non-crystalline In–Ga–Zn oxide with [In]:[Ga]:[Zn] = 2:1:2, O atom (bonded to 1 In, 1 Ga and 2 Zn at 1.95 to 2.18 Å), defect-free, melt-quenched sample 7
functional: DFT-r2SCAN
remark: such values missed their lab check; a learned potential made the glass
oxygen-17 quadrupolar coupling C_Q: 2.39 MHz
EFG asymmetry parameter η: 0.46

amorphous In-Ga-Zn oxide (In:Ga:Zn = 10:1:1), O atom (bonded to 3 In; 1.79 Å from the defect) at interstitial H (charge +1; as a hydroxyl; nearest metals Zn at 2.5 Å, In at 2.8 Å, In at 2.9 Å, In at 3.0 Å and In at 3.0 Å)
functional: HSE06 on r2SCAN geometries
remark: such values missed their lab check; a learned potential made the glass; the structure isn't a minimum in HSE06; includes a lasting rearrangement of the glass
oxygen-17 quadrupolar coupling C_Q: -4.21 MHz

amorphous In-Zn oxide (In:Zn = 5:1), O atom (bonded to 4 In; 3.33 Å from the defect) at an O vacancy (charge 0; the missing O was bonded to 3 In; nearest metals In at 1.7 Å, In at 1.8 Å, In at 2.1 Å, In at 3.5 Å and In at 3.8 Å)
functional: LAK on r2SCAN geometries
remark: such values missed their lab check; a learned potential made the glass; it may ionize in a larger cell
oxygen-17 quadrupolar coupling C_Q: -2.38 MHz

amorphous In-Ga-Zn oxide (In:Ga:Zn = 2:3:1), O atom (bonded to 3 In; 3.58 Å from the defect) at an O vacancy holding one H (charge -1; as H on metal; the missing O was bonded to 2 In and 1 Ga; nearest metals In at 1.6 Å, Ga at 2.4 Å, In at 2.4 Å, Ga at 2.8 Å and Zn at 3.1 Å)
functional: LAK on r2SCAN geometries
remark: such values missed their lab check; a learned potential made the glass; metals trap two of the electrons, and in HSE06 such forms are almost never as stable as charge +1
oxygen-17 quadrupolar coupling C_Q: 5.36 MHz

amorphous indium-zinc oxide (2:1 In:Zn), O atom (bonded to 4 In; to 3 In and 1 Zn without the defect; 2.08 Å from the defect) at an O vacancy holding one H (charge +1; as H on metal; the missing O was bonded to 3 In; nearest metals In at 2.1 Å, In at 2.2 Å, In at 2.5 Å, Zn at 3.1 Å and Zn at 3.1 Å)
functional: LAK on r2SCAN geometries
remark: such values missed their lab check; a learned potential made the glass
oxygen-17 quadrupolar coupling C_Q: 3.18 MHz

amorphous gallium-zinc oxide (5:1 Ga:Zn), O atom (bonded to 2 Ga and 1 Zn at 1.86 to 2.01 Å), defect-free, melt-quenched sample 5
functional: HSE06 on r2SCAN geometries
remark: such values missed their lab check; a learned potential made the glass
oxygen-17 quadrupolar coupling C_Q: 5.71 MHz

amorphous indium-gallium oxide (1:5 In:Ga), O atom (bonded to 1 In and 2 Ga at 1.81 to 2.12 Å), defect-free, melt-quenched sample 4
functional: HSE06 on r2SCAN geometries
remark: such values missed their lab check; a learned potential made the glass
oxygen-17 quadrupolar coupling C_Q: 6.01 MHz

non-crystalline In–Ga–Zn oxide with [In]:[Ga]:[Zn] = 1:4:1, O atom (bonded to 3 Ga and 1 Zn; to 2 Ga and 1 Zn without the defect; 3.40 Å from the defect) at an O vacancy holding two H (charge +2; as one H on metal and a hydroxyl; the missing O was bonded to 1 In, 1 Ga and 1 Zn; nearest metals Ga at 2.0 Å, In at 2.2 Å, Zn at 2.2 Å, Ga at 3.2 Å and Ga at 3.8 Å)
functional: LAK on r2SCAN geometries
remark: such values missed their lab check; a learned potential made the glass
oxygen-17 quadrupolar coupling C_Q: -3.32 MHz

amorphous In-Ga-Zn oxide (In:Ga:Zn = 1:2:1), O atom (bonded to 1 In and 2 Ga at 1.82 to 2.10 Å) (the 2nd highest in coupling of 3 such), defect-free, quenched sample 5
functional: HSE06 on r2SCAN geometries
remark: such values missed their lab check; a learned potential made the glass
oxygen-17 quadrupolar coupling C_Q: 5.71 MHz

amorphous indium-gallium oxide (1:1 In:Ga), O atom (neighbours Ga at 1.85 Å (which has 4 O), Ga at 1.88 Å (5 O), In at 2.21 Å (5 O); 3.9 Å from the defect) at an O vacancy (charge +2; the missing O was bonded to 2 In and 1 Ga; nearest metals In at 2.1 Å, In at 2.7 Å, Ga at 3.0 Å, Ga at 3.0 Å and Ga at 3.2 Å)
functional: LAK on r2SCAN geometries
remark: such values missed their lab check; a learned potential made the glass; includes a lasting rearrangement of the glass
oxygen-17 quadrupolar coupling C_Q: -3.64 MHz
EFG asymmetry parameter η: 0.64

amorphous indium-gallium oxide (2:1 In:Ga), O atom (bonded to 3 In and 1 Ga at 1.89 to 2.41 Å), defect-free, melt-quenched sample 3
functional: DFT-r2SCAN
remark: such values missed their lab check; a learned potential made the glass
oxygen-17 quadrupolar coupling C_Q: 2.89 MHz
EFG asymmetry parameter η: 0.40

a-InGaZnO4, O atom (neighbours Zn at 1.88 Å (which has 4 O), Ga at 1.89 Å (5 O), Ga at 1.96 Å (5 O); 2.8 Å from the defect) at interstitial H (charge -1; as H on metal; nearest metals Zn at 1.6 Å, In at 1.9 Å, Zn at 2.5 Å, Ga at 3.5 Å and Ga at 3.5 Å)
functional: HSE06 on r2SCAN geometries
remark: such values missed their lab check; a learned potential made the glass; usually not the lowest form at this charge
oxygen-17 quadrupolar coupling C_Q: 4.86 MHz
EFG asymmetry parameter η: 0.25

non-crystalline In–Ga–Zn oxide with [In]:[Ga]:[Zn] = 1:3:6, O atom (bonded to 1 Ga and 3 Zn at 1.92 to 2.03 Å), defect-free, melt-quenched sample 8
functional: HSE06 on r2SCAN geometries
remark: such values missed their lab check; a learned potential made the glass
oxygen-17 quadrupolar coupling C_Q: 2.09 MHz

a-Ga2O3, O atom (bonded to 3 Ga; 3.35 Å from the defect) at interstitial H (charge -1; as a hydroxyl; nearest metals Ga at 2.4 Å, Ga at 2.5 Å, Ga at 2.7 Å, Ga at 3.3 Å and Ga at 3.3 Å)
functional: LAK on r2SCAN geometries
remark: such values missed their lab check; a learned potential made the glass; metals trap two of the electrons; includes a lasting rearrangement of the glass; the sign means little, as η is near 1
oxygen-17 quadrupolar coupling C_Q: -3.85 MHz

amorphous Ga-Zn oxide (Ga:Zn = 1:1), O atom (bonded to 2 Ga and 1 Zn; 2.84 Å from the defect) at an O vacancy with one H 2.2 Å away (charge -1; as H on metal; the missing O was bonded to 2 Ga and 2 Zn; the metals nearest to the vacant site are Ga at 1.4 Å, Ga at 1.6 Å, Zn at 2.1 Å, Zn at 2.6 Å and Zn at 2.7 Å)
functional: LAK on r2SCAN geometries
remark: such values missed their lab check; a learned potential made the glass; metals trap two of the electrons
oxygen-17 quadrupolar coupling C_Q: 4.77 MHz

amorphous In-Zn oxide (In:Zn = 1:3), O atom (bonded to 1 In and 3 Zn; 2.93 Å from the defect) at an O vacancy (charge +2; the missing O was bonded to 1 In and 3 Zn; nearest metals Zn at 2.1 Å, Zn at 2.1 Å, In at 2.5 Å, Zn at 2.8 Å and In at 3.3 Å)
functional: HSE06 on r2SCAN geometries
remark: such values missed their lab check; a learned potential made the glass
oxygen-17 quadrupolar coupling C_Q: -2.92 MHz

amorphous In-Ga oxide (In:Ga = 1:2), O atom (bonded to 1 In and 2 Ga; 3.28 Å from the defect) at an O vacancy holding one H (charge +1; as H on metal; the missing O was bonded to 3 In and 1 Ga; nearest metals Ga at 1.9 Å, In at 2.1 Å, In at 2.3 Å, In at 2.7 Å and In at 3.6 Å)
functional: LAK on r2SCAN geometries
remark: such values missed their lab check; a learned potential made the glass
oxygen-17 quadrupolar coupling C_Q: 3.93 MHz

amorphous gallium-zinc oxide (1:2 Ga:Zn), O atom (bonded to 1 Ga and 3 Zn; 3.11 Å from the defect) at an O vacancy holding one H (charge +1; as H on metal; the missing O was bonded to 1 Ga and 3 Zn; nearest metals Zn at 1.7 Å, Zn at 2.3 Å, Zn at 2.5 Å, Zn at 2.6 Å and Ga at 3.3 Å)
functional: DFT-r2SCAN
remark: such values missed their lab check; a learned potential made the glass; includes a lasting rearrangement of the glass
oxygen-17 quadrupolar coupling C_Q: 3.22 MHz
EFG asymmetry parameter η: 0.56

non-crystalline In–Ga–Zn oxide with [In]:[Ga]:[Zn] = 4:1:1, O atom (bonded to 3 In; 3.99 Å from the defect) at interstitial H (charge -1; as a hydroxyl; nearest metals In at 2.4 Å, Ga at 2.5 Å, In at 2.5 Å, In at 2.6 Å and Zn at 2.7 Å)
functional: LAK on r2SCAN geometries
remark: such values missed their lab check; a learned potential made the glass; it may ionize in a larger cell; metals trap two of the electrons, and in HSE06 such forms are almost never as stable as charge +1; includes a lasting rearrangement of the glass
oxygen-17 quadrupolar coupling C_Q: 3.17 MHz

non-crystalline In–Ga–Zn oxide with [In]:[Ga]:[Zn] = 3:1:1, O atom (bonded to 3 In; 3.43 Å from the defect) at interstitial H (charge -1; as a hydroxyl; nearest metals In at 2.4 Å, In at 2.7 Å, In at 2.7 Å, In at 3.0 Å and Ga at 3.2 Å)
functional: HSE06 on r2SCAN geometries
remark: such values missed their lab check; a learned potential made the glass; the structure isn't a minimum in HSE06; it may ionize in a larger cell; metals trap two of the electrons, and in HSE06 such forms are almost never as stable as charge +1
oxygen-17 quadrupolar coupling C_Q: 3.85 MHz

amorphous gallium-zinc oxide (2:1 Ga:Zn), O atom (bonded to 2 Ga and 1 Zn; 3.21 Å from the defect) at an O vacancy (charge 0; the missing O was bonded to 3 Ga; nearest metals Ga at 1.3 Å, Ga at 1.8 Å, Ga at 2.9 Å, Zn at 3.4 Å and Ga at 3.5 Å)
functional: DFT-r2SCAN
remark: such values missed their lab check; a learned potential made the glass; includes a lasting rearrangement of the glass
oxygen-17 quadrupolar coupling C_Q: 5.69 MHz
EFG asymmetry parameter η: 0.76

non-crystalline In–Ga–Zn oxide with [In]:[Ga]:[Zn] = 2:1:1, O atom (bonded to 2 In and 2 Ga; 3.99 Å from the defect) at an O vacancy with one H 2.9 Å away (charge -1; as H on metal; the missing O was bonded to 2 In, 1 Ga and 1 Zn; the metals nearest to the vacant site are Ga at 1.6 Å, In at 1.9 Å, Zn at 2.3 Å, In at 2.3 Å and Zn at 3.0 Å)
functional: LAK on r2SCAN geometries
remark: such values missed their lab check; a learned potential made the glass; it may ionize in a larger cell; metals trap two of the electrons, and in HSE06 such forms are almost never as stable as charge +1
oxygen-17 quadrupolar coupling C_Q: -2.92 MHz

amorphous In-Ga-Zn oxide (In:Ga:Zn = 2:1:3), O atom (bonded to 2 In and 2 Zn at 2.01 to 2.24 Å), defect-free, quenched sample 3
functional: HSE06 on r2SCAN geometries
remark: such values missed their lab check; a learned potential made the glass
oxygen-17 quadrupolar coupling C_Q: 3.38 MHz

non-crystalline In–Ga–Zn oxide with [In]:[Ga]:[Zn] = 3:2:1, O atom (bonded to 2 In, 1 Ga and 1 Zn at 1.82 to 2.52 Å), defect-free, melt-quenched sample 7
functional: HSE06 on r2SCAN geometries
remark: such values missed their lab check; a learned potential made the glass
oxygen-17 quadrupolar coupling C_Q: -3.10 MHz